Calculated properties

Crystal	Symmetry	Case	Functional	Result
In3GaTe2Se2	P3m1	-1.5% uniaxial strain along [1-100]	PBE+D3(BJ)	lowest optical-branch frequency at the BZ center (negative for an imaginary mode) 18.02 cm⁻¹
Nb2VN3	C2/m	ε_biax = +3% in the (001) plane	r2SCAN	length of lattice vector a 12.38 Å; lattice parameter b 3.006 Å; lattice parameter c 7.307 Å; ρ 7.415 g/cm³; mean NN distance 2.124 Å; min. Nb–1NN distance 2.078 Å